Simulation summary

Task: estimate the r²SCAN result for an O atom (bonded to 1 In and 3 Zn; 2.67 Å from the defect) at an O vacancy holding two H (charge 0; as two H on metals; the missing O was bonded to 3 In; nearest metals In at 1.9 Å, In at 2.3 Å, In at 2.4 Å, Zn at 3.2 Å and Zn at 3.3 Å) in amorphous InZnO_x (In/Zn = 1/1) (remark: not checked against measurements; a learned potential made the glass; includes a lasting rearrangement of the glass; with the core hole its sign may differ).
Answer: initial-state contribution to the O 1s binding energy shift from the average over O atoms in the defect-free film 0.31 eV and initial-state contribution to the O 1s binding energy shift, referenced to the same atom with no defect present -0.19 eV

Task: estimate the RPBE result for a 2-atom Sb cluster on TiN(111), with a full layer of O in the places of the next N (lowest form found, unreacted with the surface) (remark: the same calculation in r2SCAN+rVV10 missed its lab check; an idealized termination).
Answer: per-atom dissociation energy of the supported cluster into isolated adatoms 1.02 eV, reaction energy for cluster(N) → cluster(N−1) + isolated adatom, all adsorbed 2.03 eV and energy released per atom on forming the adsorbed cluster from free gas-phase atoms (positive if exothermic) 1.25 eV

Q: What does ωB97M-V/SMD//B3LYP-D4 with 12 explicit outer waters and a learned potential's vibrations give for the aqueous conversion of [Ba(C2H7O7P2)(H2O)6]⁺ (dodecahedral, singlet, ligand bound by 2 phosphoryl O, protonated at alcohol O and phosphoryl O ×3) to [Ba(C2H7O7P2)(H2O)6]⁺ (square antiprismatic, singlet, ligand bound by 2 phosphoryl O, protonated at alcohol O and phosphoryl O ×3) (ligand, in any protonation state: 1-hydroxyethane-1,1-diphosphonate) (remark: not checked against measurements; unsure by about 10 kJ/mol)?
A: The standard Gibbs energy change at 25 °C is 23.0 kJ mol⁻¹.

Task: estimate the LAK on r²SCAN geometries result for an O atom (bonded to 1 In and 2 Ga; 3.17 Å from the defect) at an O vacancy (charge 0; the missing O was bonded to 1 In and 2 Ga; nearest metals Ga at 1.6 Å, Ga at 1.6 Å, In at 2.9 Å, Ga at 3.1 Å and Zn at 3.1 Å) in amorphous In-Ga-Zn oxide (In:Ga:Zn = 1:2:1) (remark: such values missed their lab check; a learned potential made the glass).
Answer: ¹⁷O NMR quadrupolar coupling parameter C_Q 5.47 MHz

Task: estimate the LAK on r²SCAN geometries result for an H atom (of a hydroxyl; nearest O at 0.974 and 1.77 Å; its O has Zn at 1.97 Å (which has 5 O), In at 2.18 Å (5 O)) at interstitial H (charge -1; as a hydroxyl; nearest metals Zn at 2.5 Å, In at 2.6 Å, In at 2.6 Å, In at 2.7 Å and In at 3.1 Å) in amorphous InZnO_x (In/Zn = 5/1) (remark: such values missed their lab check, which had only other elements; a learned potential made the glass; it may ionize in a larger cell; metals trap two of the electrons, and in HSE06 such forms are almost never as stable as charge +1; includes a lasting rearrangement of the glass).
Answer: ²H quadrupole coupling constant C_Q 0.255 MHz and EFG asymmetry parameter η 0.11

Q: What does DD-PBE0 on HSE06 geometries give for Ta on Hf's site next to Y on Hf's site in monoclinic HfO2 [P21/c] (charge -1, spin 1/2, about C1 symmetry, nucleus: O with 3 Hf at 2.11 to 2.28 Å and 1 Ta at 2.21 Å, 2.21 Å from the atom with the most spin)?
A: The ¹⁷O A_iso is 0.32 MHz, the electron–nuclear dipolar coupling constant T for ¹⁷O (A∥ = A_iso + 2T) is -3.93 MHz and the ∫(ρ↑ − ρ↓) dV over the atom's Voronoi cell is 0.040 electrons.

Q: What does GGA-PBEsol give for the band of the Hf-O stretch of OH bonded to Hf (mixed with the bend of OH bonded to Hf; the lower in wavenumber of 2 such; 2 modes per cell) at the reacting site before the step Hf-O-H* + ZrCl4 → Hf-O-ZrCl3* + HCl (earlier: HfCl4 binds at O-H and loses Cl as HCl, then H2O replaces the grafted group's Cl with OH, releasing HCl (three times)) on α-cristobalite SiO2(101) with a single-silanol density of 4.9 nm⁻² (1.6 nm² surface cell)?
A: The average length of the stretching bonds is 2.028 Å.

Task: estimate the RPBE ΔSCF on r²SCAN+rVV10 geometries result for a C atom (bonded to H, 2 C and Co; C-C 1.40 to 1.44 Å, C-Co 2.15 Å; one of 4 alike) of intact adsorbed CoCp2 on pristine iridium (111) substrate (θ = 0.98 nm⁻²) (remark: its lab check passed, but had no case like this; partly dissociated, with a bond stretched by over 18%; may be in another magnetic state).
Answer: C 1s core-level binding energy relative to EF (calibrated against one experimental peak) 284.13 eV

Task: estimate the harmonic transition-state theory on r²SCAN+rVV10//rev-vdW-DF2 result for the reaction N2H4* → NH2NH* + H* on Ru(10-15) precovered with 1.2 dmpd per nm² (1.69 nm² cell, dmpd: 2,4-dimethylpentadienyl) (remark: the same calculation in rev-vdW-DF2 missed its lab check on clean surfaces' barriers).
Answer: log10(k1/s⁻¹), forward step, T = 200 °C 8.9, log10(k1/s⁻¹), forward step, T = 300 °C 9.6, log10(k1/s⁻¹), forward step, T = 400 °C 10.2 and log10 of the reverse reaction rate per site in s⁻¹ at unit coverages and 300 °C 1.9

Q: What does r²SCAN give for polar Pca2₁ HfO2 with cation-site fractions of 6.25% Mg and 6.25% W (unstressed, a single quasi-random Hf28Mg2W2O64 supercell, uniform P reversal in which polar and spacer layers trade places) (remark: the same calculation in r2SCAN+rVV10 missed its lab check; real films switch at far lower fields)?
A: The ideal coercive field from the steepest point of the switching energy profile, forward is 20.1 MV/cm and the intrinsic switching field from the maximum slope of the energy path, backward is 18.1 MV/cm.

Q: What does r²SCAN+rVV10 give for the etch step (*Si)SiF3 + Cl(g) → *Si• + SiClF3(g) (Cl• breaking the last Si-Si back bond; once the site has reacted with 2 F2) on (2×1) Si(100) with F on every dimer atom, one each (1.18 nm² supercell) (remark: not checked against measurements; its electronic state is in doubt)?
A: The desorption energy of the gaseous reaction product is 0.50 eV.

Task: estimate the transition-state theory on rev-vdW-DF2//r²SCAN+rVV10 result for the ligand transfer F* + SiCl2(CH3)2 → Cl* + SiFCl(CH3)2, which hands Cl to a top Li atom (originally bonded to 5 F) on (100)-oriented LiF surface (1.18 nm² supercell) (remark: r2SCAN+rVV10 missed its lab check on barriers; a lower path may exist; the products lie above the transition state).
Answer: base-10 logarithm of the forward rate constant in s⁻¹ at 150 °C, with the adsorbed state as the initial state 1.9, base-10 logarithm of the forward rate constant in s⁻¹ at 250 °C, with the adsorbed state as the initial state 3.9 and base-10 logarithm of the forward rate constant in s⁻¹ at 350 °C, with the adsorbed state as the initial state 5.3

Task: estimate the r²SCAN+rVV10 result for the reaction Br(g) → Br(surface) on initially bare Rh(111), after adsorbing 1.3 Br per nm² (0.75 nm² cell) (remark: this method missed its lab check; its electronic state is in doubt; r2SCAN+rVV10's magnetism here may be an artefact).
Answer: mean energy of reaction for building up this coverage from zero -3.59 eV

Q: What does r²SCAN + T-matrix and Boltzmann transport give for Al on Zn's site in zinc-blende ZnSe [F-43m] (charge +1, no free-carrier scattering, 1e20 defects/cm³) (remark: this method missed its lab check on dopants that give free carriers)?
A: The κ_lat at 300 K with the defects modeled as pure mass disorder is 17.0 W m-1 K-1.

Task: estimate the r²SCAN result for an O atom (bonded to 3 In and 1 Zn; 3.66 Å from the defect) at an O vacancy (charge 0; the missing O was bonded to 1 In, 1 Ga and 2 Zn; nearest metals Ga at 1.4 Å, Zn at 1.6 Å, Zn at 1.7 Å, In at 2.7 Å and Zn at 3.3 Å) in amorphous indium gallium zinc oxide with an atomic ratio of In:Ga:Zn = 5:1:6 (remark: not checked against measurements; a learned potential made the glass; with the core hole its sign may differ).
Answer: initial-state contribution to the O 1s binding energy shift from the average over O atoms in the defect-free film -0.11 eV and initial-state contribution to the O 1s binding energy shift, referenced to the same atom with no defect present 0.04 eV

Task: estimate the rev-vdW-DF2 result for solid Hf(C5H15N2Si)3Cl (C5H15N2Si has SMILES CN(C)[N-][Si](C)(C)C) (hypothetical molecular crystal, P21/c, primitive cell containing 4 f.u., structure prototype: the Zr analog).
Answer: mean r(Hf–Cl) 2.474 Å, mean r(Hf–N) 2.186 Å, shortest intermolecular Cl···H distance 2.54 Å, smallest intermolecular H–H separation 2.15 Å and shortest intermolecular C···H distance 2.82 Å

Task: estimate the HSE result for a Si-on-Sb substitution in ordered AlSb0.5As0.5 [No. 115] (ordered alloy, elemental reference states for all atomic chemical potentials) (remark: not checked against measurements).
Answer: formation energy ΔEf with the Fermi level at the center of the bandgap 1.05 eV, thermodynamically stable charge state at EF = E_VBM + Eg/2 -1 e, formation energy E_f of the defect with charge 0 for a Fermi level at the top of the valence band 1.49 eV and formation energy E_f of the defect with charge -1 for a Fermi level at the top of the valence band 1.73 eV

Task: estimate the r²SCAN result for monolayer Al2S2Se in the α-In2Se3 structure with atomic sequence S–Al–Se–Al–S from bottom to top (in a form with sixfold metals and the middle anion off-centre, on its own relaxed lattice) (remark: not checked against measurements).
Answer: E − E_polar 38.11 meV per 5-atom cell

Task: estimate the DD-PBE0 on r²SCAN geometries result for amorphous Si3N4 with one added Zr atom (net charge 0, mean of the cells) (remark: not checked against measurements; a learned potential made the glass; an electronic state is unsure; the guest binds to a flaw of the glass in some cells; a lower path may be missing).
Answer: diffusion barrier for 10 Å of travel starting at the global-minimum site 5.43 eV

Q: What does PBEsol (partly with r²SCAN force constants) + T-matrix give for a B-on-Al substitution in zinc blende AlAs (neutral charge state) (remark: not checked against measurements)?
A: The lowest resonant phonon-scattering frequency, sharp or broad, from the scattering phase shifts is 4.2 THz.

Q: What does optB88-vdW//rev-vdW-DF2 give for bond scission in Si3H8* to give SiH3SiH2* and SiH3* on Si-terminated NbSi2(10-12) with a pre-existing Br adlayer of 6.5 atoms per nm² (supercell area of 1.53 nm²) (remark: the same calculation in rev-vdW-DF2 missed its lab check on clean surfaces' barriers; the surface itself rearranges; the layer rearranges into a higher form than its reference, and a lower one may exist; an adsorbed state may be short-lived; only an estimate, as no saddle converged)?
A: The transition-state energy relative to the separately adsorbed products is 2.60 eV.

Task: estimate the r²SCAN result for Ar trapped at a vacancy of Si in Mo3Si [Pm-3n] (Ar next to 12 Mo).
Answer: Bader charge on Ar -0.33 e and Ar Bader volume 13.8 Å^3

Task: estimate the harmonic transition-state theory on RPBE//rev-vdW-DF2 result for AlH2(acac)* → AlH2* + acac* on the Al-terminated Ni2Al3(10-11) surface (acac: acetylacetonate) (remark: a bond is so stretched that an adsorbate may be little more than its pieces; the saddle has no imaginary mode on a rigid slab; the barrier may be far too high, as the path may not begin at the reactant's lowest pose).
Answer: log10(k1/s⁻¹), forward step, T = 200 °C 3.4, log10(k1/s⁻¹), forward step, T = 300 °C 5.1 and log10(k1/s⁻¹), forward step, T = 400 °C 6.3

Task: estimate the r²SCAN+rVV10//rev-vdW-DF2 result for (CH3)3CNH2(ads) → CH3C(CH2)(CH3)NH2(ads) + H(ads) on acetylacetonate-covered Mo(110) (2.3 ligands/nm²) (1.75 nm² cell, acac: acetylacetonate) (remark: the same calculation in rev-vdW-DF2 missed its lab check on clean surfaces' barriers; the layer has a lower arrangement that the search missed).
Answer: activation energy from the adsorbed reactant 0.79 eV